DFT results

formula  space group  system  theory  remark  change in total magnetization of the cell upon insertion of one N atom [μ_B]
AlTaO4 (aluminum orthotantalate)  C2/m  N interstitial (N(i))  r2SCAN  -  1
TmSm2Si2  P4/mbm  N interstitial (N(i))  r2SCAN  4f moments left out  -1.92